Crystal, Space group, Case, Theory, Remark, Result
Sn₂Au₂AgIn, No. 71, using the InCuAu₂Sn₂ cell parameters, LDA, -, DOS near EF (about ±0.2 eV) 0.373 states/eV per atom
cubic ScN, -, at a pressure of 10 GPa, LDA, -, DOS near EF (about ±0.2 eV) 0.038 states/eV per atom
SnTi2HfO6, P4/mmm, at 6 GPa, GGA-PBE, -, DOS near EF (about ±0.2 eV) 0.233 states/eV per atom
Mg2TiMnO6, P4/mmm, -, PBE+U, not the ground state; doubtful, DOS near EF (about ±0.2 eV) 0.122 states/eV per atom; near-EF spin polarization 16.02 %
AgRe₂, No. 69, -, GGA-PBE, -, DOS near EF (about ±0.2 eV) 0.615 states/eV per atom; avg. Fermi velocity vF 6.631 10⁵ m/s
AlNi, No. 59, using the NiSi cell parameters, RPBE, -, DOS near EF (about ±0.2 eV) 0.543 states/eV per atom; avg. Fermi velocity vF 5.028 10⁵ m/s
Si₃Ge₂Sn, No. 156, -, GGA-PBEsol, -, DOS near EF (about ±0.2 eV) 0.081 states/eV per atom
W₃GeSi₅, No. 8, -, PBE+SOC, -, DOS near EF (about ±0.2 eV) 0.105 states/eV per atom
InAc₃, No. 194, -, AM05, -, DOS near EF (about ±0.2 eV) 1.306 states/eV per atom
HgAc₄LiGe₂, No. 166, uniaxially strained by +2% along [0001], GGA-PBEsol, -, DOS near EF (about ±0.2 eV) 0.912 states/eV per atom; strain energy Es 1.826 meV per atom; longitudinal stress in uniaxial tension (+) or compression (−) 1.009 GPa
InTiBaSi₂, No. 65, -, GGA-PBE, -, DOS near EF (about ±0.2 eV) 0.508 states/eV per atom
Bi2O2Te, I4/mmm, -, PW91, -, DOS near EF (about ±0.2 eV) 0.038 states/eV per atom